PBEsol ΔSCF on HSE06 geometries predicts that an As atom (bonded to 1 O at 2.00 Å, 1 Ga at 2.51 Å and 1 In at 2.70 Å; bonded to the added O; 1.1 Å into the In0.5Ga0.5As from the interface) at an As dangling bond (backed by one Al, one Ga and one In) with added OH (charge 0; 0.6 Å into the In0.5Ga0.5As from the interface) in a stack of Al2O3 on As-terminated In0.5Ga0.5As(001) (remark: atoms' shifts narrowly missed their lab check; one small model of the interface; the alloy is an ordered stand-in) has an As 3d BE shift vs. the same atom without the defect of 0.22 eV, a contribution of initial-state effects to the arsenic 3d XPS shift compared with the same atom without the defect of 0.56 eV and an As 3d ΔBE, final-state part (with defect minus without, same atom) of -0.34 eV.

r²SCAN ΔSCF predicts that a Sn substitutional on Ga paired with a Se substitutional on As in cubic gallium(III) arsenide (charge 0, atom: As with 3 Ga at 2.42 to 2.44 Å and 1 Sn at 2.68 Å, 2.7 Å from the defect) (remark: such values missed their lab check; one k-point can split like atoms by about 0.3 eV) has an As 3d core-level shift (CLS) referenced to the ideal bulk crystal of -0.22 eV, an initial-state contribution to the As 3d core-level shift relative to the perfect crystal of -0.15 eV and a final-state term of the As 3d CLS (referenced to the defect-free bulk) of -0.07 eV.

HSE06 ΔSCF on r²SCAN geometries gives a Be substitutional on Ga paired with an As substitutional on N in wurtzite gallium(III) nitride (#186) (charge +1, atom: As with 1 Be at 2.21 Å, 1 N at 2.22 Å and 3 Ga at 2.30 to 2.50 Å, part of the defect) (remark: such values missed their lab check) an As 3d core-level binding energy shift relative to substitutional As on the Ga site in charge state +2 of -3.44 eV.

HSE06 ΔSCF predicts that an As atom (bonded to 2 Ga at 2.40 to 2.42 Å and 1 Al at 2.68 Å; 0.0 Å from the defect's centre; 0.7 Å into the GaAs from the interface) at an As dangling bond (backed by two Ga and one Al) (charge -1; 0.7 Å into the GaAs from the interface) in a stack of Al2O3 on As-terminated GaAs(001) (remark: atoms' shifts narrowly missed their lab check; one small model of the interface) has an As 3d BE shift vs. the same atom without the defect of -1.09 eV.